Q: What does r²SCAN+rVV10 with HSE06 band edges give for a tin monoxide (001)/calcium manganite (010) stack?
A: The VBO (SnO relative to CaMnO3) is 1.56 eV and the CBO (SnO relative to CaMnO3) is -0.106 eV.

Task: estimate the r²SCAN+rVV10 with HSE06 band edges result for a hexagonal molybdenum ditelluride (0001)/Ba4Ta2O9 (0001) stack.
Answer: VBO (MoTe2 relative to Ba4Ta2O9) -0.138 eV and CBO (MoTe2 relative to Ba4Ta2O9) -4.53 eV

Task: estimate the r²SCAN+rVV10 with HSE06 band edges result for a polar orthorhombic zirconia (100)/potassium iodide (100) stack.
Answer: VBO (ZrO2 relative to KI) -1.52 eV and CBO (ZrO2 relative to KI) -0.726 eV

Task: estimate the r²SCAN+rVV10 with HSE06 band edges result for a lead metaantimonate (11-20)/indium monoselenide (0001) [P-6m2] stack.
Answer: VBO (PbSb2O6 relative to InSe) -1.54 eV and CBO (PbSb2O6 relative to InSe) 0.570 eV

Task: estimate the r²SCAN+rVV10 with HSE06 band edges result for a monoclinic zirconia (11-1)/yttrium tantalate (11-1) stack.
Answer: VBO (ZrO2 relative to YTaO4) 0.289 eV and CBO (ZrO2 relative to YTaO4) -0.142 eV

Task: estimate the r²SCAN+rVV10 with HSE06 band edges result for I4/mmm Sr4P2O(001) on Fm-3m Li2Te(110), fit 2.
Answer: VBO (Sr4P2O relative to Li2Te) 1.51 eV and CBO (Sr4P2O relative to Li2Te) 0.499 eV

Task: estimate the r²SCAN+rVV10 with HSE06 band edges result for a germanium difluoride (100)/magnesium titanate (01-12) stack, coincidence cell 2.
Answer: VBO (GeF2 relative to MgTiO3) 1.20 eV and CBO (GeF2 relative to MgTiO3) 1.08 eV

Task: estimate the r²SCAN+rVV10 with HSE06 band edges result for a lanthanum oxyorthosilicate (010)/phosphorus (010) stack.
Answer: VBO (La2SiO5 relative to P) -2.78 eV and CBO (La2SiO5 relative to P) 3.07 eV

Q: What does r²SCAN+rVV10 with HSE06 band edges give for P4/nmm NdSF(001) on Pnma AlO2H(100) (remark: 4f levels left out)?
A: The VBO (NdSF relative to AlO2H) is 1.26 eV and the CBO (NdSF relative to AlO2H) is -4.54 eV.

Task: estimate the r²SCAN+rVV10 with HSE06 band edges result for a calcium metaniobate (010)/calcium fluoride (110) stack, coincidence cell 2.
Answer: VBO (CaNb2O6 relative to CaF2) 2.14 eV and CBO (CaNb2O6 relative to CaF2) -2.07 eV

Task: estimate the r²SCAN+rVV10 with HSE06 band edges result for a lanthanum fluoride selenide (0001)/zirconium disulfide (0001) stack.
Answer: VBO (LaSeF relative to ZrS2) 1.34 eV and CBO (LaSeF relative to ZrS2) 2.12 eV

Q: What does r²SCAN+rVV10 with HSE06 band edges give for Fm-3m RbCl(100) on Cmc21 Si2N2O(010)?
A: The VBO (RbCl relative to Si2N2O) is -1.18 eV and the CBO (RbCl relative to Si2N2O) is -1.53 eV.